First-principles data

Q: What does PBEsol give for CoNiCu (P3m1)?
A: The density of states within about 0.2 eV of the Fermi level is 1.059 states/eV per atom, the mean Fermi velocity is 3.021 10⁵ m/s, the spin polarisation near the Fermi level is -66.82 % and the largest spin moment on one atom is 1.570 μB.

Task: estimate the WC result for the (100) face of Rh₂LaAs₂ (P4/nmm, No. 129) (thickness t = 6.5 Å).
Answer: density of states within about 0.2 eV of the Fermi level 0.726 states/eV per atom

Q: What does r2SCAN give for the (110) face of B32 AlLi (thickness t = 11.2 Å)?
A: The density of states within about 0.2 eV of the Fermi level is 0.227 states/eV per atom.

Q: What does PBEsol give for a thin (001)-oriented layer of ordered In₀.₅Ga₀.₅Bi (t ≈ 15 Å, outermost Bi atoms replaced with Sb) (remark: doubtful)?
A: The density of states within about 0.2 eV of the Fermi level is 0.375 states/eV per atom.